Computed values

At the HSE06 (relaxed in HSE06) + transition-state theory with r2SCAN prefactors level, interstitial H in amorphous InGaZnO4 of low density (5.24 g/cm³) (168-atom sample no. 7) (remark: a learned potential made the glass; the activation energy is too high, to judge by measurements) shows a log10 of the defect diffusivity in cm²/s, charge +1, 100 °C of -17.1, a log10 of the defect diffusivity in cm²/s, charge +1, 200 °C of -13.8, a log10 of the defect diffusivity in cm²/s, charge +1, 300 °C of -11.8 and a log10 of the defect diffusivity in cm²/s, charge +1, 400 °C of -10.3.